Relaxed structures from a DFT study of the gas-phase addition OsO4 + SiH2Cl2 → OsO3(SiH2ClO)Cl

They can include metastable forms and fragments. Learned potentials proposed many of the starting structures.

A free molecule (2 Cl, 2 H, 4 O, 1 Os and 1 Si atoms, singlet), relaxed in ωB97X-D3(BJ):
10
pbc="F F F"
Os 0.817 1.222 0.68
Cl -0.941 1.617 -0.816
O 0.598 0.926 2.316
O 0.806 2.909 0.671
O 2.399 0.927 0.21
O 0.288 -0.542 0.223
Si -0.804 -1.396 -0.67
H -0.608 -1.162 -2.111
H -2.179 -1.14 -0.208
Cl -0.376 -3.361 -0.295
